First-principles data

crystal	symmetry	case	theory	remark	substitutional energy [eV]
zinc-blende GaN	F-43m	silicon substituting for gallium, 1 out of 16	SCAN	doubtful: it includes the strain energy of another functional's geometry	0.07
monoclinic ordered Cd0.5Hg0.5S0.5Te0.5	P2	phosphorus substituting for tellurium (next to 2 Cd and 2 Hg), 1 out of 6	PBE+D4	doubtful: it includes the strain energy of another functional's geometry	1.16
α-WO3	P4/ncc	molybdenum substituting for tungsten, 1 out of 8	DFT-PBEsol	doubtful: the cells may differ in a second way, such as a distortion that only some of them made, so their differences needn't come from the stated change	0.71
Al2PAs	P3m1	Te substituting for P, under +1.2% of biaxial strain in the (0001) plane, 1 in 9	PET-OMat-S (machine-learned potential)	-	0.83
Ge9Si	R3m	Sb substituting for Ge (site 4 of 9), 1 in 36	DFT-r2SCAN	doubtful: it includes the strain energy of another functional's geometry	0.99
cubic ordered Ge0.125Si0.875	P-43m	phosphorus substituting for silicon (next to 1 Ge and 3 Si), 1 out of 28	AM05	doubtful: it includes the strain energy of another functional's geometry	0.26
c-BP	-	sulfur substituting for phosphorus, 1 out of 27	DFT-PBE	doubtful: it includes the strain energy of another functional's geometry	1.75
Si2N2O	Cmc21	P substituting for O, 1 in 6	DFT-PBE	doubtful: it includes the strain energy of another functional's geometry	6.26
trigonal SnPtSSe3	P3m1	bromine substituting for sulfur, 1 out of 4	r2SCAN+D3(BJ)	-	0.09
wurtzite MgTe	P63mc	S substituting for Te, 1 in 18	DFT-PBE	doubtful: it includes the strain energy of another functional's geometry	-0.90
Nb2CP	P63/mmc	Zr substituting for Nb, 1 in 16	PET-OMat-S (machine-learned potential)	-	-0.81
Co3NiSi8	Fmmm	Ru substituting for Co (site 2 of 2), 1 in 6	DFT-PBEsol	doubtful: it includes the strain energy of another functional's geometry	0.70
triclinic BiSb3Se3Te3	P1	cadmium substituting for antimony (next to 2 Se and 4 Te), 1 out of 9	PBE+D3(BJ)	doubtful	-0.19
orthorhombic Si4C3Ge	Amm2	indium substituting for silicon (next to 4 C), 1 out of 16	PET-MAD-S 1.6 (machine-learned potential)	-	-0.08
rhombohedral ZrNbC2	R-3m	manganese substituting for niobium, 1 out of 7	DFT-PBE	doubtful: it includes the strain energy of another functional's geometry	2.58
orthorhombic WNb3	Pmmm	tantalum substituting for niobium (site 2 of 3), -0.8% biaxial strain in the (100) plane (cubic {110}), 1 in 24 substituted	PET-OMat-S (machine-learned potential)	-	0.01